Simulation summary

With r²SCAN with HSE06 band edges, we obtain for Sr$_7$Zr(BO$_3$)$_6$ [R-3] a p type limit above valence band of 1.76 eV and a n type limit below conduction band of 1.16 eV. With HSE, we obtain for the silicon-yttrium pair (SiZr–YZr) in monoclinic ZrO$_2$ (remark: some electrons of Si_Zr–Y_Zr(-3) may be the host's own) a net spin moment (charge -3) of 0 μB. Calculations on a tellurium-site vacancy (VTe) in SrCaTeSe [R3m] with r²SCAN+rVV10 with HSE06 band edges (remark: further charges may be stable) yield an emission width at 300 K (electron capture at charge +2) of 0.36 eV. With r²SCAN, we obtain for the dilute limit of Sn doping in MnAuSb [F-43m] (remark: it replaces Sb; with a chemical potential of 0.0 eV for the replaced atom) a heat of solution from its element of -0.37 eV. Calculations on a (1 1 1)-oriented surface of ScNi [Pm-3m] (outermost layer Sc, subsurface Ni and, on the other side, outermost layer Ni, subsurface Sc) with r²SCAN yield a mean surface energy of 1.69 J/m² and a mean tensile surface stress averaged over directions of 1.8 N/m. Calculations on a (0 1 1)-oriented surface of NaGe$_3$P$_3$ [Pmc2$_1$] (outermost layer Na, subsurface P, from the bulk band edges) with HSE yield an electron affinity of 3.06 eV. With HSE, we obtain for the aluminum-silicon pair (AlHf–SiHf) in ferroelectric orthorhombic HfO$_2$ (remark: the host may rearrange around Al_Hf–Si_Hf(+1)) a transition level above valence band (+1/0) of 0.85 eV and a transition level below conduction band (+1/0) of 5.23 eV. With r²SCAN, we obtain for a self-localized electron in YIn$_3$S$_6$ [P2$_1$/m] (remark: no self-trapped carrier was found) a trapping energy of 0.00 eV. Calculations on a substitutionally disordered alloy of Cu$_2$CdGeTe$_2$Se$_2$ [I-42m] with HSE yield a calculated band gap with spin-orbit coupling of 0.65 eV, a calculated gap bowing of 0.28 eV and a bowing with spin-orbit coupling of 0.22 eV. Calculations on a (1 0 0)-oriented surface of RhAuIn$_4$ [P4/mmm] (outermost layer half a layer of AuIn$_2$, subsurface RhIn$_2$) with r²SCAN yield a surface energy of 0.93 J/m2. Calculations on a (10-10)-oriented surface of Mg$_{15}$Si [P-6m2] (outermost layer 4 Mg, subsurface 4 Mg and Mg$_3$Si) with r²SCAN yield a work function of 3.69 eV. Calculations on lithium substituting for zinc (LiZn) in RbNaZn$_2$P$_2$ [P-3m1] (in the growth that favours it most) with r²SCAN with HSE06 band edges (remark: further charges may be stable) yield a formation energy with Fermi level at valence band top (charge -1) of 1.32 eV. Calculations on a neutral gallium-site vacancy (VGa) in ZnInGaO$_4$ [Cmcm] (Ga-rich) with r²SCAN yield a formation energy of 8.37 eV. With DD-RSH-CAM, we obtain for an oxygen-site vacancy (VO) in Ba$_2$SrSeO$_6$ [Fm-3m] (remark: further charges may be stable) a transition level above valence band (+2/+1) of 3.55 eV, a transition level below conduction band (+2/+1) of 2.69 eV, a transition level above valence band (+1/0) of 3.61 eV and a transition level below conduction band (+1/0) of 2.64 eV. With r²SCAN with HSE06 band edges, we obtain for an oxygen-site vacancy (VO) in La$_2$O$_2$(O$_2$) [C2/m] (site 4i at 0.15 0 0.86, in equilibrium with the phases into which the crystal would decompose) (remark: further charges may be stable) a formation energy with Fermi level in mid gap of -0.57 eV. Calculations on a (1 1 2)-oriented surface of ZrVO$_4$ [I4$_1$/a] (outermost layer O, subsurface 2 O) with r²SCAN+U yield a surface energy of 1.08 J/m2.